Computed values

r2SCAN+rVV10 gives rock salt Zn0.67Mg0.33O with Ga on 12.5% of the cation sites and compensating vacancies on 6.25% of the cation sites (stress-free, one quasi-random Zn23Mg16Ga6O48 cell) an effective number of nearest neighbors of Zn of 5.7, a mean bond length around Zn of 2.107 Å, an effective number of nearest neighbors of Mg of 5.9, a mean bond length around Mg of 2.095 Å, an effective number of nearest neighbors of Ga of 5.4 and a mean bond length around Ga of 1.983 Å.
r2SCAN+rVV10//rev-vdW-DF2 predicts that a (10-10)-oriented hexagonal VSi2 surface (space group P6_222) (outer planes as cut: Si2/V/Si2/Si at depths of 0.0/0.6/1.3/1.9 Å) (remark: not checked against measurements) has a surface energy (at mid-range chemical potentials) of 2.6 J/m^2.
r2SCAN gives the Zr_Mo defect in cubic Mo (space group Im-3m) a relaxation volume V_rel calculated with a supercell of 216 lattice sites of 4.9 Å3, a nearest defect atom–Mo distance of 2.78 Å and a net atomic charge of the Zr defect atom from Bader analysis of 1.20 e.
optB88-vdW//rev-vdW-DF2 gives MoF adsorbed on Si-terminated tetragonal MoSi2(112) precovered with 12.1 F per nm² (1.24 nm² cell) (remark: the same calculation in rev-vdW-DF2 missed its lab check on clean surfaces; the surface itself rearranges; an adsorbed state may be short-lived; may include a further rebuilding of the surface) an E_ads − E_ads(clean surface), positive if weaker of 0.80 eV.
r2SCAN+rVV10 predicts that wurtzite AlN with oxygen substituted on 6.25% of anion sites and a compensating cation-vacancy concentration of 2.08% of cation sites (-1% biaxially strained (0001) film, modeled with a cell of Al47N45O3) has a Bader charge of Al (average) of 2.51 e, a Bader charge of N (average) of -2.50 e and a Bader charge of O (average) of -1.75 e.
HSE06 on r2SCAN geometries gives a Ga atom (neighbours O at 1.91, 1.91, 1.95, 1.98 and 2.04 Å; H at 1.91 Å; nearest metal Ga at 2.79 Å; 1.91 Å from the defect) at interstitial H (charge 0; as H on metal; nearest metals Zn at 1.7 Å, Ga at 1.9 Å, Ga at 2.6 Å, Zn at 2.8 Å and Ga at 3.4 Å) in amorphous Ga-Zn mixed oxide with a molar Ga-to-Zn ratio of 2:1 (remark: a learned potential made the glass; the structure isn't a minimum in HSE06; this method's Ga and In couplings were 30 to 70% too small in two measured radicals; the isotropic part lacks core polarization; this form is never the stable one in HSE06) an isotropic average Tr(A)/3 of the ⁶⁹Ga hyperfine tensor of -149 MHz, a smallest-magnitude ⁶⁹Ga A-tensor principal value of -128 MHz, a principal value of A(⁶⁹Ga) with the second-largest magnitude of -158 MHz and a largest-magnitude ⁶⁹Ga A-tensor principal component of -161 MHz.
scalar-relativistic LDA predicts that a neutral Be atom interacting with a neutral Ir atom in vacuum (state: lowest found, energy reference: free atoms) (remark: not checked against measurements; lacks spin-orbit coupling, which matters here) has a V(r = 0.7 Å) of 156.5 eV, a V(r = 0.8 Å) of 91.66 eV, a V(r = 0.9 Å) of 53.85 eV, a V(r = 1 Å) of 31.53 eV, a V(r = 1.1 Å) of 18.20 eV and a V(r = 1.2 Å) of 10.21 eV.
LAK on r2SCAN geometries gives an O atom (bonded to 4 Zn; 3.83 Å from the defect) at interstitial H (charge -1; as a hydroxyl; nearest metals Zn at 2.4 Å, In at 2.4 Å, In at 2.8 Å, Zn at 3.0 Å and In at 3.0 Å) in amorphous In-Zn oxide (In:Zn = 1:2) (remark: such values missed their lab check; a learned potential made the glass; it may ionize in a larger cell; metals trap two of the electrons, and in HSE06 such forms are almost never as stable as charge +1) a nuclear quadrupole coupling constant C_Q of ¹⁷O of 3.51 MHz.
r2SCAN+rVV10 on r2SCAN geometries predicts that an extra Ba atom in fluorosilicate glass (SiOF) with 7% F (mean over the most stable site of each cell) (remark: not checked against measurements; the glass is a bond-switching model) has a transition level ε(+2/0) measured from the VBM of 4.19 eV.
rev-vdW-DF2 predicts that Al(iPr-amd)(C2H5)2(ads) on CoAl(110) (Al/Co surface plane) (iPr-amd: N,N'-diisopropylacetamidinate) (remark: some starts fell apart, so it may be short-lived) has a d_min(Al–Co), adsorbate Al to surface Co of 2.42 Å, a shortest aluminum-aluminum bond from adsorbate to surface of 3.06 Å, a d_min(N–Al), adsorbate N to surface Al of 2.05 Å, a d_min(N–Co), adsorbate N to surface Co of 2.04 Å, a r_max(Al–C), adsorbate-internal bonds of 2.03 Å and a maximum C-C bond length within the adsorbate of 1.54 Å.
PBE0-D3(BJ)//ωB97X-D3(BJ) predicts that the gas-phase dissociation AuMe3(PMe3) → AuMe3 + PMe3 (remark: not checked against measurements) has a bond strength (BDE, 0 K) of 1.91 eV.
ωB97M-V//ωB97X-D3(BJ) predicts that the gas-phase dissociation nPrSH⁻ (in loosely held pieces) → nPr⁻ + SH (parent molecule: 1-propanethiol) (remark: not checked against measurements; the ion is at best metastable) has an E_diss at 0 K of 2.56 eV.
r2SCAN gives Zr at an Al site of the [1-10] Σ9 (221) symmetric tilt grain boundary in NiAl with the CsCl structure (Al-site substitution at the loosest site, GB area per solute 0.74 nm²) (remark: not checked against measurements) a solute binding energy relative to a substitutional site in bulk NiAl, negative if bound of -0.70 eV.
HSE06 on r2SCAN geometries predicts that a Zn atom (bonded to 4 O at 1.91 to 2.01 Å) (the higher in coupling of 2 such) in amorphous In-Zn mixed oxide with a molar In-to-Zn ratio of 1:5 (no defects, quench #2) (remark: such values missed their lab check; a learned potential made the glass) has a ⁶⁷Zn quadrupole coupling constant (C_Q) of 15.5 MHz.
rev-vdW-DF2 predicts that CH3C(CH)NC(CH3)(O)NC(CH2)CH2* → CH3C(CH)NC(CH3)NC(CH2)CH2* + O* on Cu(111) (remark: not checked against measurements) has a reaction energy for separately adsorbed reactants and products of -0.64 eV.
B2GP-PLYP-D3(BJ)//ωB97X-D3(BJ) gives the gas-phase dissociation WOCl4(SMe2) → WOCl4 + Me2S (remark: not checked against measurements) a bond strength (BDE, 0 K) of 0.88 eV.
CCSD(T)//ωB97X-D3(BJ) predicts that the gas-phase dissociation SeEt2 → SeEt + C2H5 (remark: not checked against measurements) has a bond strength (BDE, 0 K) of 2.62 eV.
RPBE//rev-vdW-DF2 predicts that the reaction CHCHCHCHCO* + O* → CCHCHCHCO* + OH* on the Co(0001) surface (remark: not checked against measurements) has a reaction energy for separately adsorbed reactants and products of 0.16 eV.
PBEsol (partly with r2SCAN force constants) + T-matrix and Boltzmann transport gives the Nb_Ge defect in zinc-blende GeSi (ordered approximant, q = -1 defect with 2 unpaired e⁻, 1E20 defects/cc, free-carrier scattering not included) (remark: the same calculation in r2SCAN missed its lab check on dopants that give free carriers; leaves out scattering by the defect's spin or reorientation; from a small supercell, whose images affect the defect strongly; the real, disordered material conducts heat much less well) an average phonon-defect scattering rate at 0.5 THz due to force-constant changes only of 0.060 ns⁻¹, an average phonon-defect scattering rate at 1 THz due to force-constant changes only of 1.1 ns⁻¹, an average phonon-defect scattering rate at 1.5 THz due to force-constant changes only of 7.5 ns⁻¹, an average phonon-defect scattering rate at 2 THz due to force-constant changes only of 100 ns⁻¹, an average phonon-defect scattering rate at 3 THz due to force-constant changes only of 89 ns⁻¹ and an average phonon-defect scattering rate at 4 THz due to force-constant changes only of 72 ns⁻¹.
RPBE predicts that the Al_W defect in body-centered cubic W (remark: the same calculation in PBEsol missed its lab check) has a relaxation volume of -1.3 Å3, a biaxial strain coefficient of the formation energy, (110) plane, tensile strain positive of 28 meV/% and a slope of defect formation energy vs. axial tensile strain, uniaxial stress in the [100] direction of 11 meV/%.
harmonic transition-state theory on rev-vdW-DF2 predicts that the reaction TiCp2* → Ti(Cp)* + (Cp)* on Al-terminated Al3Ti(110) (remark: this method missed its lab check on barriers; a bond is so stretched that an adsorbate may be little more than its pieces) has a log10(kf/s⁻¹) at 200 °C of 11.2, a log10(kf/s⁻¹) at 300 °C of 11.5 and a log10(kf/s⁻¹) at 400 °C of 11.6.
PBE0-D3(BJ)//ωB97X-D3(BJ) gives the gas-phase ion-pair formation e⁻ + MnMe2 → MnMe⁺ + CH3⁻ + e⁻ (remark: not checked against measurements) a reaction threshold energy from thermochemistry at 0 K of 9.32 eV.
HSE06 gives the F_O defect in bixbyite Dy2O3 (remark: this method missed its lab check on levels) an emission FWHM at 300 K for hole capture in charge state 0 of 0.65 eV.
RPBE + dilute-defect thermodynamics with r2SCAN vibrations gives the Pt_i defect in trigonal Pt2Al3 (space group P-3m1) (interstitial void site, not a split interstitial, lowest-energy configuration found) (remark: not checked against measurements) a base-10 logarithm of the equilibrium number of defects per lattice site at 400 °C in the stoichiometric compound of -9.8, a log10 of the equilibrium defect site fraction (per lattice site) at 400 °C, 0.2 at.% Al excess of -15.3 and a log10 of the equilibrium defect site fraction (per lattice site) at 400 °C, 0.2 at.% Pt excess of -2.5.
r2SCAN predicts that the S_O-Li_i complex in wurtzite ZnO (charge +1, atom: Zn with 3 O at 1.90 to 2.03 Å, 1 S at 2.27 Å and 1 Li at 2.45 Å, 2.3 Å from the defect) has a QTAIM atomic charge of Zn in the ground state of 1.17 e and a change in Zn Bader charge relative to the perfect crystal of -0.10 e.
r2SCAN with HSE06 band edges + a polaron self-interaction correction predicts that Mg on In's site in InAl7N8 (space group Cm) (an ordered alloy) (remark: such peaks were too low in GaN; this method missed its lab check on levels) has an emission maximum assuming radiative electron capture by a center of charge 0 of 2.86 eV.
ωB97M-V//ωB97X-D3(BJ) gives the gas-phase dissociative electron attachment e⁻ + ZnH(OiPr) → Zn(OiPr) + H⁻ (remark: not checked against measurements) a reaction threshold energy from thermochemistry at 0 K of 2.71 eV.
r2SCAN ΔSCF on r2SCAN+rVV10 geometries gives a surface Ti atom (bonded to 8 Si, and to N of the adsorbate; level with the adsorbate-free surface's top heavy atom) beside intact adsorbed N2H4 on clean (001)-oriented C54 TiSi2 surface (at a coverage of 0.64/nm²) (remark: its lab check passed, but had no case like this; the thin slab distorts; the surface is metastable, as it has a lower form; its calibration, in a metal, may not carry over) a Ti 2p3/2 core-level binding energy relative to EF (calibrated against one experimental peak) of 453.99 eV.
LDA on r2SCAN+rVV10 geometries gives a free-standing (110) film of 8 cation layers cut from cubic (Fm-3m) ZrO2 (bare) (remark: not checked against measurements; the film left that phase as it relaxed, and what it became depends on the search) a surface excess energy per unit area relative to the parent crystal, averaged over both sides of 1.473 J/m^2, an E − E(bulk monoclinic P21/c) of 514.3 meV per cation and an absolute vacuum-level difference between the two surfaces of 0.00 eV.
transition-state theory on rev-vdW-DF2//r2SCAN+rVV10 (no better than guessing on published processes) predicts that the initial uptake of tricarbonyl(trimethylenemethane)ruthenium after the inhibitor trimethoxy(propyl)silane (100 Pa; a full layer wherever it stays) on amorphous WO3 surface (4.1 OH nm⁻²) representing the native oxide on W compared with the amorphous SiO2 surface (4.1 OH nm⁻²) (p_precursor = 10 Pa) (remark: this method missed its lab check on sticking probabilities; first steps on ideal surfaces, not a film's selectivity; one patch of a glass that a learned potential made; the reference surface relaxed to a lower form; the slab has a lower form; this approach missed its lab check on selectivity; uptake on oxidised W is rough) has a log10 of the uptake rate on oxidised W over that on SiO2 at 150 °C of -10.3.
binary-encounter-Bethe (BEB) theory on Hartree-Fock orbitals with an ωB97M-V threshold gives gaseous SiH2FI (name: fluoroiodosilane) (remark: not checked against measurements) a rate coefficient for ionization by electron impact (Maxwell–Boltzmann distribution, k_BT_e = 2 eV) of 3.2e-16 m³/s, a rate coefficient for ionization by electron impact (Maxwell–Boltzmann distribution, k_BT_e = 3 eV) of 2.5e-15 m³/s, a rate coefficient for ionization by electron impact (Maxwell–Boltzmann distribution, k_BT_e = 5 eV) of 1.5e-14 m³/s and a rate coefficient for ionization by electron impact (Maxwell–Boltzmann distribution, k_BT_e = 10 eV) of 7.2e-14 m³/s.
HSE06-D3(BJ)//r2SCAN+rVV10 gives the etch step (*O)2Si(CH3)2 + HCl(g) → (*O)SiCl(CH3)2 + *OH (HCl breaking the Si-O back bond) on amorphous SiO2 with 4.1 × 10¹⁴ Si-CH3 groups/cm² (1.45 nm² slab cell, reaction at the Si with starting bonds of 1.64 and 1.65 Å to O and 1.84 and 1.85 Å to C, of which the 1.65 Å one is cleaved) (remark: may include the release of crowding strain; one patch of a glass that a learned potential made; one site of one small amorphous model) a calculated gap between the highest occupied and lowest unoccupied levels of the thin slab with adsorbed products, including surface states of 7.01 eV.